With r2SCAN+rVV10, we obtain for RbTaBr₆ (rubidium tantalum bromide) [F4̄3m, #216] a shortest Ta–Br bond length of 2.52 Å and a shortest Rb–Br bond length of 3.69 Å. Calculations on ordered Rb₀.₅Na₀.₅AgBr₂ [I222, #23] with r2SCAN+rVV10 yield a shortest Ag–Br bond length of 2.54 Å, a shortest Na–Br bond length of 2.81 Å and a shortest Rb–Br bond length of 3.42 Å. With r2SCAN+rVV10, we obtain for C₈H₁₆CuN₈Pt [P1̄, #2] a shortest N–H bond length of 1.02 Å, a shortest C–H bond length of 1.09 Å, a shortest C–N bond length of 1.16 Å, a shortest Pt–C bond length of 1.98 Å and a shortest Cu–N bond length of 2.01 Å. Calculations on Rb₂PbPdF₆ (rubidium lead palladium fluoride) [Fm3̄m, #225] with r2SCAN yield a shortest Pd–F bond length of 2.17 Å, a shortest Pb–F bond length of 2.38 Å and a shortest Rb–F bond length of 3.22 Å. With r2SCAN, we obtain for ordered Rb₁.₅Na₀.₅IrO₄ [C2/m, #12] a shortest Ir–O bond length of 1.76 Å, a shortest Na–O bond length of 2.41 Å and a shortest Rb–O bond length of 2.75 Å. Calculations on MgMn₂O₄ (magnesium manganite) [Imma, #74] with r2SCAN+U yield a shortest Mn–O bond length of 1.88 Å and a shortest Mg–O bond length of 2.04 Å. Calculations on the Cr-Pd-Al compound CrPd₉Al₂ [P4/mmm, #123] with r2SCAN yield a shortest Pd–Al bond length of 2.72 Å, a NN Pd–Pd separation of 2.72 Å and a shortest Cr–Pd bond length of 2.75 Å. With r2SCAN+rVV10, we obtain for BaI₄ (barium iodide) [P1̄, #2] a NN I–I separation of 2.84 Å and a shortest Ba–I bond length of 3.48 Å. Calculations on C₁₄H₁₄N₂O [P1̄, #2] with r2SCAN+rVV10 yield a shortest C–H bond length of 1.08 Å, a shortest C–N bond length of 1.16 Å, a shortest C–O bond length of 1.23 Å and a NN C–C separation of 1.36 Å. With r2SCAN, we obtain for the Sr-Sn compound Sr₃Sn₂ [P4/mbm, #127] a NN Sn–Sn separation of 2.94 Å and a shortest Sr–Sn bond length of 3.50 Å. With r2SCAN, we obtain for La₃YS₄ (lanthanum yttrium sulfide) [Cmmm, #65] a shortest Y–S bond length of 2.81 Å and a shortest La–S bond length of 2.90 Å. With r2SCAN, we obtain for B20 rhodium silicide [P2₁3, #198] a shortest Rh–Si bond length of 2.48 Å. With r2SCAN+U+rVV10, we obtain for MnIn₂I₄ (manganese indium iodide) [P2₁/m, #11] a shortest Mn–I bond length of 2.69 Å and a shortest In–I bond length of 3.39 Å. Calculations on PuNb₂O₈ (plutonium niobium oxide) [C2/m, #12] with r2SCAN+U yield a shortest Pu–O bond length of 1.75 Å and a shortest Nb–O bond length of 1.83 Å. With r2SCAN, we obtain for Sc₅HfC₄ (scandium hafnium carbide) [C2/m, #12] a shortest Sc–C bond length of 2.24 Å and a shortest Hf–C bond length of 2.35 Å. Calculations on KLi₂VS₄ (potassium lithium vanadium sulfide) [Ama2, #40] with r2SCAN+rVV10 yield a shortest V–S bond length of 2.12 Å, a shortest Li–S bond length of 2.37 Å and a shortest K–S bond length of 3.42 Å.